First-principles data

With ωB97X-D3(BJ), we obtain for the product complex of the gas-phase protolysis Ti(N(CH3)2)3Cp + HI → Ti(N(CH3)2)3I + CpH (singlet state) a Ti-C distance (bond that the reaction breaks) of 4.40 Å, a Ti-C Mayer bond order (bond that the reaction breaks) of 0.00, a H-I distance (bond that the reaction breaks) of 3.42 Å, a H-I Mayer bond order (bond that the reaction breaks) of 0.00, a Ti-I distance (bond that the reaction forms) of 2.63 Å and a Ti-I Mayer bond order (bond that the reaction forms) of 0.96.
With HSE06 on r2SCAN geometries, we obtain for an O atom (bonded to 4 In; 2.92 Å from the defect) at interstitial H (charge +1; as a hydroxyl; nearest metals In at 2.5 Å, Ga at 2.6 Å, Zn at 2.6 Å, In at 2.6 Å and In at 2.7 Å) in amorphous In-Ga-Zn oxide (In:Ga:Zn = 3:1:1) (remark: such values missed their lab check; a learned potential made the glass) a quadrupole coupling C_Q of ¹⁷O of 2.25 MHz.
With r²SCAN, we obtain for crystalline germanium (Fd-3m) doped to 1.4×10²¹ cm⁻³ with substitutional zinc (3.12 atomic percent) (periodic charge-neutral doping, pristine r2SCAN lattice constants, SOC not included, using the L-valley conduction band edge) (remark: not checked against measurements; the band edge that is followed isn't the host's outermost in this method) a calculated band gap of the undoped host of 0.448 eV.
With r2SCAN ΔSCF, we obtain for an Al atom (bonded to 3 O at 1.82 to 1.86 Å and 3 Mo at 2.78 to 3.00 Å; 2.3 Å into the amorphous Al2O3 from the electrode's outer plane) in a stack of amorphous Al2O3 between Mo(110) electrodes (remark: atoms' shifts narrowly missed their lab check; one small model of the interface; the stack has a lower, rebuilt form; the oxide's binding energies are probably too high) a core-level Al 2p binding energy (from the Fermi level, calibrated to one measured line) of 74.04 eV.
With r2SCAN+rVV10, we obtain for the band of the antisymmetric Si-N stretch of NH2 bonded to two Si (one mode per cell) at the reacting site before the step N-MoCl4* + NH3 → N-MoCl3(NH2)* + HCl (earlier: MoCl5 binds at N-H and loses Cl as HCl; one surface proton had also moved) on β-Si3N4(0001) with 6.0 NH2 and 6.0 NH per nm² (1.5 nm² cell) (remark: not checked against measurements; less sure, as it couples to atoms that were held) an infrared intensity (per cell, field normal to the surface) of 0.6 km/mol.
With PBEsol on HSE06 geometries, we obtain for As on In's site in zinc-blende InP (F-43m) (charge +1, spin 1/2, about Td symmetry, nucleus: In with 4 P at 2.55 to 2.56 Å, 4.93 Å from the atom with the most spin, mean of 6 alike) a net spin on the atom (in its Voronoi cell) of 0.000 electrons.
With r2SCAN-D4//ωB97X-D3(BJ), we obtain for the gas-phase dissociative ionization e⁻ + PtMe2(PMe3) → PtMe2⁺ + PMe3 + 2 e⁻ (remark: not checked against measurements) a thermochemical threshold energy at 0 K of 10.16 eV.
Calculations on an O atom (bonded to 3 Ga; 2.84 Å from the defect) at an O vacancy (charge +2; the missing O was bonded to 3 Ga; nearest metals Ga at 2.4 Å, Ga at 2.7 Å, Ga at 2.9 Å, Ga at 3.3 Å and Ga at 3.5 Å) in a-In–Ga–Zn–O with cation ratio In:Ga:Zn = 1:4:1 with HSE06 on r2SCAN geometries (remark: such values missed their lab check; a learned potential made the glass) yield a quadrupole coupling C_Q of ¹⁷O of 4.95 MHz.
Calculations on anatase TiO2 with 1 In for Ti and 1 interstitial H in 16 formula units (lowest arrangement found, stress-free, space group Pm, the ideal anatase cell's axes a ≤ b, single domain at 0 K and fixed strain) with r2SCAN+rVV10 with PBEsol's Born charges and ε∞ (remark: this method missed its lab check; the cell is polar, so this may be a frozen ferroelectric's response) yield a mean static permittivity of 61.6, a static permittivity along a of 99.0, a static permittivity along b of 59.4 and a static permittivity along c of 26.3.
With r2SCAN on HSE06 geometries, we obtain for a complex of a substitutional Sc impurity at the Hf site and a substitutional Ta impurity at the Hf site in monoclinic HfO₂ (P2₁/c) (charge -1, spin 1/2, about C1 symmetry, nucleus: O with 3 Hf at 2.13 to 2.25 Å and 1 Ta at 2.18 Å, 2.18 Å from the atom with the most spin) a net spin on the atom (in its Voronoi cell) of 0.043 electrons.
With rev-vdW-DF2, we obtain for the band of the Si-O stretch of O bonded to two Al and Si (mixed with the bend of OH bonded to two Al; skeletal bend at Si bonded to three C and O; one mode per cell) at the reacting site before the step O-SiMe3* + Al2Me6 → O-Al2Me5* + SiMe4 (earlier: SiMe3(NMe2) binds at O-H and loses NMe2 as HNMe2) on hydroxylated α-Al₂O₃(0001) surface with 15.3 bridging OH groups per nm² (1.4 nm² supercell) (remark: such values missed their lab check in r2SCAN+rVV10) a harmonic wavenumber of 907 cm-1.
With r²SCAN, we obtain for SiGe (F-43m) at a substitutional Zn doping level of 3.7×10²⁰ cm⁻³ (Si-site dopant fraction x = 1.56%) (alloy with chemical order, periodic uncharged dopants, r2SCAN-optimized lattice of the undoped material, site-symmetry group -43m) (remark: not checked against measurements) a mean nearest-neighbor distance of Zn of 2.398 Å, a displacement of Zn from the lattice site of 0.00 Å and a mean nearest-neighbor distance of the replaced atom in the undoped host of 2.402 Å.
With DD-PBE0 on HSE06 geometries, we obtain for a complex of a substitutional La impurity at the Hf site and a substitutional W impurity at the Hf site in ordered Hf₀.₅Zr₀.₅O₂ (Pc) (polar orthorhombic phase, Hf and Zr in alternate (001) planes, charge -1, spin 1, about C1 symmetry, nucleus: Hf with 7 O at 2.04 to 2.24 Å, 3.46 Å from the atom with the most spin) a net spin on the atom (in its Voronoi cell) of 0.003 electrons.
Calculations on Al(dmap)(CH3)2 adsorbed on Al/Cu-terminated θ-CuAl2(101) (dmap: 1-dimethylamino-2-propoxide) with r2SCAN+rVV10//rev-vdW-DF2 (remark: the same calculation in rev-vdW-DF2 missed its lab check on binding energies) yield a harmonic free energy of adsorption at 10 Pa (200 °C) of -0.26 eV, a harmonic free energy of adsorption at 10 Pa (300 °C) of 0.02 eV and a harmonic free energy of adsorption at 10 Pa (400 °C) of 0.29 eV.
With GGA-PBEsol, we obtain for the band of the C-H stretch of CH3 bonded to N (the lower in wavenumber of 2 such; one mode per cell) at the reacting site after the step La-O-H* + Hf(NMe2)4 → La-O-Hf(NMe2)3* + HNMe2 (earlier: LaCp3 binds at O-H and loses Cp as CpH, then H2O replaces the grafted group's Cp with OH, releasing CpH (twice)) on α-cristobalite SiO2(101) with 4.9 single silanols per nm² (1.6 nm² cell) (remark: another conformer than in r2SCAN+rVV10; other bonds also changed, which the equation doesn't show; the product may have lower forms) a mean length of the stretching bonds of 1.116 Å.
With HSE, we obtain for a substitutional Mo impurity at the Al site in AlN (charge 0, spin 1/2, about Cs symmetry, nucleus: Mo with 5 N at 1.98 to 2.63 Å, part of the defect and with the most spin) (remark: transition-metal guests' couplings missed their lab check; the ground state is unsure; the orbital term is left out, and may be large) an isotropic ⁹⁵Mo hyperfine coupling a of 75.8 MHz and an axial ⁹⁵Mo hyperfine coupling b (A∥ = a + 2b) of 26.6 MHz.
Calculations on the band of the Si-H stretch of SiH bonded to three Si (2 modes per cell) beside the reacting site before the step SiHCl3(g) → SiHCl2* + Cl* (at two neighbouring top atoms (bare Si and bare Si)) on otherwise H-covered Si(111) (1.2 nm² cell) with r2SCAN+rVV10 yield a mean length of the stretching bonds of 1.495 Å and a Cartesian force constant between the bond's two atoms (along the bond) of 15.9 eV/Å².
With RPBE//rev-vdW-DF2, we obtain for the H₂O adsorbate on molybdenum (110) with ethylbenzene preadsorbed at an areal density of 1.7 nm⁻² (1.75 nm² cell, PhEt: ethylbenzene) (remark: the same calculation in rev-vdW-DF2 missed its lab check on clean surfaces; the search may have missed a lower arrangement of the layer; the clean surface's cell may differ in width) a change in adsorption energy from the clean surface (positive if weaker) of 0.18 eV.
Calculations on adsorbed Ru(acac)2(CO)₂ → adsorbed Ru(CH₃C(O)CHC(CH₂)O)(acac)(CO)₂ + adsorbed H on Ru(0001) pre-covered by NH at 5.7 nm⁻² (1.59 nm² cell, acac: acetylacetonate) with r2SCAN+rVV10//rev-vdW-DF2 (remark: the same calculation in rev-vdW-DF2 missed its lab check on clean surfaces' barriers; any barrier to entering the layer is left out) yield an energy of the transition state relative to the gas-phase reactant of -2.85 eV.
Calculations on an ordinary Ge-Ge bond with one extra H, near the interface of GeO₂ with Ge(001) (1.1 Å from interface 1 on the Ge side) with HSE (remark: one site in one model; the passivant doesn't stay bonded at the defect; the defect moves or rebonds away from this site; includes a wider rearrangement of the stack; not checked against measurements) yield a passivation reaction energy (negative if exothermic) exchanging atoms with H2 molecules (Fermi level at mid-gap of Ge) of 0.01 eV.
With HSE, we obtain for interstitial H near the pseudomorphic In₀.₅Ga₀.₅As/InP(001) interface (3.4 Å into the InP from interface 1, bonded to 1 P at charge +1, bonded to 1 In at charge -1, Fermi level at the VBM of In0.5Ga0.5As, against H2 molecules) (remark: one site in one model; its depth differs with its charge; not checked against measurements) a formation energy (charge +1) of 0.58 eV and a formation energy (charge -1) of 2.25 eV.
With r2SCAN with semicore states, we obtain for a Zn atom (bonded to 4 O at 1.88 to 2.10 Å) in amorphous gallium-zinc oxide (1:1 Ga:Zn) (no defects, quench #8) (remark: such values missed their lab check; a learned potential made the glass) a quadrupole coupling C_Q of ⁶⁷Zn of -29.2 MHz.
Calculations on the attack of OH⁻, accompanied by N(CH₃)₄⁺, that cleaves the Si–O bond of Si(OSiH₃)₃-OSiH₃ (a molecular model of SiO₂) in water (3 more waters included explicitly, 1 mol dm⁻³ etchant with its components already associated, proceeds associatively) with ωB97M-V/SMD//B3LYP-D4 (remark: this method missed its lab check) yield a Gibbs energy of the reactant complex relative to the separated reactants (25 °C) of 32.4 kJ/mol, a Gibbs energy of the first transition state relative to the separated reactants (Si-O forms, 25 °C) of 49.3 kJ/mol, a Gibbs energy of the intermediate relative to the separated reactants (adduct, 25 °C) of -4.4 kJ/mol, a Gibbs energy of the second transition state relative to the separated reactants (Si-O breaks, 25 °C) of 24.7 kJ/mol and a Gibbs energy of the product complex relative to the separated reactants (25 °C) of -19.2 kJ/mol.
With rev-vdW-DF2, we obtain for the band of the twist of NH2 bonded to two Rh (2 modes per cell) at the reacting site after the step N2H4 → NH2* + NH2* (N2H4 dissociates at its N-N bond) on Rh(111) with no preadsorbed species (1.0 nm² supercell) (remark: not checked against measurements; the product may have lower forms) an infrared intensity (per cell, field normal to the surface) of 0.0 km/mol.